DFT-HSE06 gives As2 B3 In1 P2 in Cm (remark: doubtful) a calculated band-gap energy of 0.79 eV. DFT-HSE06 gives Al1 Cd1 Sb1 Se1 in R3m (-1% biaxial strain in the (0001) plane) a lattice strain Δd/d_0 of the (0001) planes of 0.623 %. DFT-HSE06 gives Sn4Si3C in P3m1 a D(E) averaged from about 0.2 eV below to about 0.2 eV above E_F of 0.070 states/eV per atom, a Hill shear modulus of 42.79 GPa, a Hill-averaged Young's modulus of 107.1 GPa, a C11 of 127.5 GPa, a C12 of 46.96 GPa and a C13 of 32.56 GPa. r²SCAN+SOC predicts that Cu1 Ge1 Zr1 in I4/mmm has a cell volume per atom of 16.3 Å³/atom. DFT (LDA) gives Ga1 O1 P1 S3 in P1 (remark: doubtful) an electron band mass of 0.77 mₑ. PBEsol+SOC predicts that Hf2 N1 Ti1 in Immm has a D(E) averaged from about 0.2 eV below to about 0.2 eV above E_F of 0.612 states/eV per atom. DFT-HSE06 predicts that HfGeO4 in I41/amd has a calculated band-gap energy of 6.35 eV. PET-MAD-S 1.6 (machine-learned potential) gives Ba1 Cd1 F4 in Cmc21 a heat of formation of -3.34 eV atom⁻¹. SevenNet-0 (machine-learned potential) gives H6 Ir1 Li1 Pb1 in F-43m a lowest optical phonon frequency at Γ (imaginary shown as negative) of 32.24 1/cm. Experimentally, unstrained VSi2 (P6222) has a band gap of 0 eV (a metal, no gap). DFT (LDA) predicts that C40 VSi2 in P6222 (+2.4% uniaxial strain along [11-20], other dimensions held) has a calculated band-gap energy of 0.00 eV. optB86b-vdW predicts that Ca2 N3 Sc1 in Immm has a cell volume per atom of 13.6 Å³/atom. r²SCAN+SOC gives N7 Sc6 Y1 in I4/mmm a heat of formation of -2.13 eV atom⁻¹.